Computed values

formula & space group & system & method & calculated band gap [eV] & experiment \\
\hline
ordered In0.5Ga0.5Se & R3m, No. 160 & - & r2SCAN+D4 & 0.77 & - \\
In4Al2P3As3 & Cm, No. 8 & - & HSE03 & 1.01 & - \\
MoCrSi2(001) surface & P21, No. 4 & 4.7 Å thick film & r2SCAN+rVV10 & 0.00 & - \\
HfO2 & - & (100) film, about 9 Å thick, with Zr for the outermost Hf & HSE06 & 4.47 & - \\
InAl2P2As & P3m1, No. 156 & - & HSE06@PBE & 1.40 & - \\
NbS2 & P63/mmc, No. 194 & 2D sheet, 4-layer slab & LDA+SOC & 0.00 & bulk NbS2 (2H, P63/mmc): band gap = 0 eV (a metal, no gap) \\
HgGeBr3Cl3 & - & sheet & PBE+D3 & 1.93 & - \\
Ta2WCN2 & Amm2 & - & PBEsol & 0.00 & - \\